PBEsol predicts that trigonal ScAl₂N₃ [P3m1, #156] (uniaxially strained by +3% along [0001], zero transverse strain) has a conduction-band effective mass of 1.25 m_0. r2SCAN+D4 gives rhombohedral B₂PSb [R3m, #160] (uniaxial strain ε = -3% along [0001]) a conduction-band effective mass of 0.34 m_0. GLLB-SC gives trigonal CaAlSiH [P3m1, #156] ((0001) in-plane biaxial strain of -3%, no out-of-plane cell relaxation) a conduction-band effective mass of 0.37 m_0. PBEsol+D3(BJ) gives InAl2PAs2 [I-4m2] (remark: doubtful) a conduction-band effective mass of 0.33 m_0. PBE predicts that rhombohedral ordered In₀.₅Al₀.₅N [R3m, #160] (biaxial ε∥ = -0.8%, (0001) plane) has a conduction-band effective mass of 0.14 m_0. PBE gives wurtzite boron nitride (biaxial ε∥ = +1.6%, (112̄0) plane) a conduction-band effective mass of 0.41 m_0. PBEsol+D3(BJ) predicts that frankdicksonite (barium fluoride) (pressurized to 7.5 GPa) has a conduction-band effective mass of 0.47 m_0. PW91 predicts that rhombohedral CsSbF₆ (cesium hexafluoroantimonate) [R3̄, #148] has a conduction-band effective mass of 1.04 m_0. r2SCAN predicts that InAlSb2 [P-4m2] has a conduction-band effective mass of 0.06 m_0. PBEsol+SOC gives cubic sodium sulfide a conduction-band effective mass of 0.28 m_0. GLLB-SC predicts that cubic perovskite cesium calcium fluoride has a conduction-band effective mass of 0.49 m_0. r2SCAN+D4 predicts that orthorhombic ordered In₀.₅Al₀.₅P₀.₅As₀.₅ [Pmm2, #25] has a conduction-band effective mass of 0.30 m_0. PBEsol gives trigonal ZnSiN₂ (zinc silicon nitride) [P3m1, #156] a conduction-band effective mass of 0.23 m_0. r2SCAN gives rhombohedral CdCS₃ [R3̄c, #167] a conduction-band effective mass of 0.52 m_0. PBE gives delta-HAlO₂ [Pmn2₁, #31] (biaxial ε∥ = +3%, (001) plane) a conduction-band effective mass of 0.37 m_0. PBE predicts that hexagonal lanthanum oxysulfide [P3̄m1, #164] (remark: doubtful) has a conduction-band effective mass of 1.02 m_0.